First-principles data

ωB97X-D3(BJ) run on gaseous Cr(CO)5(PF3)⁻, doublet, anion of: pentacarbonyl(trifluorophosphine)chromium finished: maximum bond angle θ(C-Cr-P) = 178 deg